Compound & Symmetry & Theory & Volume [Å³ per atom] \\
\hline
Ca2RhPtP2 & Pmc21 & r²SCAN & 19 \\